At the PET-OMAD-S (machine-learned potential) level, Te4Se5 in P1 (P1 ordering, 22% unlike pairs) shows a volume of 27.4 Å³ per atom.